| crystal | case | theory | remark | result |
|---|---|---|---|---|
| Co substituting for Si at the asymmetric 61.9° grain boundary (1 -5 5)/(-7 -1 1) (Σ17) in fluorite CoSi2 | lowest arrangement found, 3.96 antisite atoms per nm² | RPBE | not checked against measurements; may depend on the cell's size | average segregation energy per antisite atom relative to a substitutional site in bulk CoSi2 (negative if bound) -1.40 eV |
| Si-site Co at the coincidence heterointerface of CoSi2(111) (Si termination) with TaN(0001) (WC prototype, Ta termination) | 1 antisite/0.86 nm², 7:12 surface-cell match, twist angle 10.9°, strain in TaN of -2.2% and -2.2% | DFT (PBEsol) | not checked against measurements; an idealized interface, with no sites tried inside the TaN; the antisite atom relaxes over 1 Å off that site | ΔE_seg for the lowest-energy segregation site, bulk CoSi2 substitutional reference (negative = attractive) -0.84 eV |